{"formula": "X1-Lu2SiO5", "xc": "r2SCAN+rVV10", "formation enthalpy [eV per atom]": -3.67}
{"formula": "intermetallic CaMg3(0001) slab", "sg": "P63/mmc, no. 194", "case": "10.6 Å film", "xc": "DFT-HSE06", "calculated Eg [eV]": 0.00}
{"formula": "RbAuTe (rubidium gold telluride)", "sg": "P63/mmc, no. 194", "xc": "BLYP+D3", "calculated energy separation between the highest filled and lowest empty states [eV]": 0.000}
{"formula": "Ti2MnRh2AuAlGa", "sg": "I212121", "xc": "PET-OMat-S (machine-learned potential)", "vt (polycrystal) [km/s]": 2.617, "ΘD (elastic) [K]": 358.9}
{"formula": "Sr4HfO6 (strontium hafnium oxide)", "sg": "R-3c, no. 167", "case": "neutral Sr-site vacancy (V_Sr) (6-fold site), 44-atom cell", "xc": "DFT-HSE06", "calculated width of the largest electronic gap close to EF [eV]": 4.809, "total magnetic moment per cell [μB]": 2, "largest local spin magnetic moment μ_spin [μB]": 0.312}
{"formula": "HfAuN", "sg": "Pmmn", "xc": "r2SCAN+SOC", "V/N [Å³/atom]": 15.9}
{"formula": "TaMo2Si6", "sg": "C2/m", "case": "(110) surface, 8.5 Å film", "xc": "DFT-HSE06", "remark": "doubtful: it includes the strain energy of another functional's geometry", "E_surf [J/m²]": 2.43}
{"formula": "BaIn2Te4", "sg": "P4/nbm", "case": "(101) surface, 13.6 Å film", "xc": "DFT-r2SCAN", "valence band maximum below the vacuum level [eV]": 5.44}